Rb₃MgMn₂F₉ [P3̄m1] by r2SCAN+U shifted to the HSE06 gap → static index of refraction (electronic only) 1.49, clamped-ion dielectric permittivity ε(∞) 2.22, 589 nm refractive index 1.50, long-wavelength birefringence 0.001, Δn(589 nm) 0.001, Vd 91
BaSrZnWO6 [F-43m] by r²SCAN → zz component of the Ba electric-field-gradient tensor in its principal axis system 0.00 ×10²¹ V/m², zz component of the Sr electric-field-gradient tensor in its principal axis system 0.00 ×10²¹ V/m², zz component of the Zn electric-field-gradient tensor in its principal axis system 0.00 ×10²¹ V/m², zz component of the W electric-field-gradient tensor in its principal axis system 0.00 ×10²¹ V/m², zz component of the O electric-field-gradient tensor in its principal axis system 2.56 ×10²¹ V/m², ηQ(O) 0.34
Cs₂LiInBr₆ [R3̄m] by r2SCAN+rVV10 → electron effective mass mn* (density of states) 0.85 m_0, conduction band effective density of states Nc at 300 K 2e+19 cm⁻³, energy separation to the next conduction band 0.25 eV, hole effective mass mp* 2.6 m_0, mdh* 2.3 m_0, valence band effective density of states Nv at 300 K 9e+19 cm⁻³
TlTbMgBr₆ [P3̄1c] by r2SCAN+rVV10 → formation energy per atom -1.71 eV atom⁻¹
Y6Al2CN [Fm-3m] by r²SCAN → average imaginary part of the interband relative permittivity (800–2500 nm) 8.8
RaGd₂Si₃O₁₀ [P2₁/m] by r²SCAN → zz component of the Ra electric-field-gradient tensor in its principal axis system 18.7 ×10²¹ V/m², ηQ(Ra) 0.45, zz component of the Gd electric-field-gradient tensor in its principal axis system 8.56 ×10²¹ V/m², ηQ(Gd) 0.82, magnitude of the Gd quadrupole coupling constant 263 MHz, position of the highest-frequency peak in the gadolinium NQR spectrum 146 MHz
CaS₂O₇ [P1̄] by r²SCAN → mean Bader effective charge QB of Ca 1.71 e, mean Bader effective charge QB of S 4.03 e, mean Bader effective charge QB of O -1.40 e
LaPdPt [Imma] by r²SCAN → L* 77, CIE a* 4, CIELAB b* (+ yellow, − blue) 0.00, C*ab 4
BiCu₂S₃ [Fdd2] by r²SCAN → 6s orbital population per Bi atom (occupied states) 1.9, mean energy of the filled bismuth 6s states measured from the Fermi level -10.65 eV, 6p orbital population per Bi atom (occupied states) 2.3, 3d orbital population per Cu atom (occupied states) 9.6, mean energy of the filled copper 3d states measured from the Fermi level -2.30 eV, 3p orbital population per S atom (occupied states) 4.8
ScZrRhZn [P4mm] by r²SCAN → volume-normalised absorption cross-section of a small spherical particle in water over 400–700 nm 18 μm²/μm³, volume-normalised absorption cross-section of a small spherical particle in water over 700–1350 nm 5.1 μm²/μm³
Tl₄AgSn₃Br₁₂ [Im3̄m] by r2SCAN+rVV10 → formation energy per atom -0.75 eV atom⁻¹
C₁₂H₈Cu₃N₁₄O₆ [P1̄] by r2SCAN+rVV10 → Js 0.073 T
IrPt₄Zn₅ [P4/mmm] by r²SCAN → elastic constant C11 326 GPa, elastic constant C12 114 GPa, elastic constant C13 183 GPa, elastic constant C33 219 GPa, elastic constant C44 91.6 GPa, elastic constant C66 68.4 GPa
Ag₈Au₄Bi [Pmm2] by r²SCAN → Ag 4d partial density of states at the Fermi level per eV per Ag atom 0.038, Au 5d partial density of states at the Fermi level per eV per Au atom 0.072, Bi 6s partial density of states at the Fermi level per eV per Bi atom 0.041, Bi 6p partial density of states at the Fermi level per eV per Bi atom 0.61
TbPtGe₂ [Immm] by r²SCAN → volume-normalised absorption cross-section of a small spherical particle in water over 400–700 nm 12 μm²/μm³, volume-normalised absorption cross-section of a small spherical particle in water over 700–1350 nm 6.0 μm²/μm³
CaCoP₂O₇ [P2₁/c] by HSE → calculated min. direct gap 5.02 eV
SrCu₅ [F4̄3m] by r²SCAN → reflectance at 450 nm 56 %, reflectance at 550 nm 58 %, reflectance at 633 nm 57 %, reflectance at 650 nm 60 %
ScTi₂ [Cmcm] by r²SCAN → formation energy per atom 0.06 eV atom⁻¹
AgBi₂F₁₂ [P1̄] by r2SCAN+rVV10 → elastic shear modulus 9.9 GPa, E 26.2 GPa, Poisson ratio 0.32, crystallographic density Dx 5.86 g/cm^3, hydrostatic bulk modulus 23.4 GPa, elastic anisotropy index Aᵁ 2.6
LaAu₂ZnGe [I4̄m2] by r²SCAN → 5d orbital population per La atom (occupied states) 2.2, mean energy of the filled lanthanum 5d states measured from the Fermi level -2.48 eV, 4f orbital population per La atom (occupied states) 0.2, mean energy of the filled lanthanum 4f states measured from the Fermi level -1.81 eV, 5d orbital population per Au atom (occupied states) 9.6, mean energy of the filled gold 5d states measured from the Fermi level -5.18 eV
Rh3Zn2Ge [Cmmm] by r²SCAN → Rh 4d partial density of states at the Fermi level per eV per Rh atom 0.35, Zn 3d partial density of states at the Fermi level per eV per Zn atom 0.009, Ge 4s partial density of states at the Fermi level per eV per Ge atom 0.020, Ge 4p partial density of states at the Fermi level per eV per Ge atom 0.11
PdGa₂ [Cmce] by r²SCAN → ε″ (interband, 3 eV) 12, ε″ (interband, 5 eV) 5.4
C₁₀H₈MnN₆O₄S₂ [P1̄] by r2SCAN+rVV10 → zz component of the Mn electric-field-gradient tensor in its principal axis system -5.90 ×10²¹ V/m², ηQ(Mn) 0.18, magnitude of the Mn quadrupole coupling constant 47.1 MHz, position of the highest-frequency peak in the manganese NQR spectrum 14.0 MHz, zz component of the S electric-field-gradient tensor in its principal axis system 19.7 ×10²¹ V/m², ηQ(S) 0.05
PbFePtO₆ [P3̄] by r2SCAN shifted to the HSE06 gap → real part of the refractive index at 589 nm with the electric field perpendicular to c 4.89, refractive index along the c axis at 589 nm 4.50
Na6MgBr8 [Fm-3m] by HSE → calculated bandgap 5.55 eV
LiBr·H₂O [Cmcm] by r²SCAN → 2p orbital population per O atom (occupied states) 5.1, band center ε_2p − E_VBM of occupied O states -4.84 eV, 1s orbital population per H atom (occupied states) 0.4, band center ε_1s − E_VBM of occupied H states -7.28 eV, 4p orbital population per Br atom (occupied states) 5.7, band center ε_4p − E_VBM of occupied Br states -0.90 eV
CsK₂Au₃Bi₂ [R3̄m] by r2SCAN+rVV10 shifted to the HSE06 gap → real part of the refractive index at 589 nm with the electric field perpendicular to c 4.18, refractive index along the c axis at 589 nm 4.61
C₁₂H₈CuI₂N₂O₄ [P2₁/c] by r2SCAN+rVV10 → elastic shear modulus 8.0 GPa, E 21.2 GPa, Poisson ratio 0.32, crystallographic density Dx 2.46 g/cm^3, hydrostatic bulk modulus 15.1 GPa, elastic anisotropy index Aᵁ 20
TiRh₂Zn [P4/mmm] by r²SCAN → ε″ (interband, 0.5 eV) 41, ε″ (interband, 0.75 eV) 34, ε″ (interband, 1 eV) 31, ε″ (interband, 1.25 eV) 31, ε″ (interband, 1.5 eV) 27, ε″ (interband, 2 eV) 24
CsK₂ScCl₆ [R3] by r2SCAN+rVV10 → mean atoms-in-molecules (AIM) basin volume for Cs 38.8 Å^3, mean atoms-in-molecules (AIM) basin volume for K 21.7 Å^3, mean atoms-in-molecules (AIM) basin volume for Sc 9.7 Å^3, mean atoms-in-molecules (AIM) basin volume for Cl 36.1 Å^3
SrC₂ [C2/m] by r²SCAN → mean Bader effective charge QB of Sr 1.59 e, mean Bader effective charge QB of C -0.80 e
Mg₂In₈Bi [P4/mmm] by r²SCAN → real part of the dielectric function at 633 nm -37, imaginary part of the dielectric function at 633 nm 21